First-principles data

orthorhombic Mg₂AgF₅ [Cmcm, orthorhombic]
functional: LDA
formation energy from the elements: -2.9 eV per atom

Pt5Ni4Au [P4/mmm]
functional: PBEsol
formation energy from the elements: -0.1 eV per atom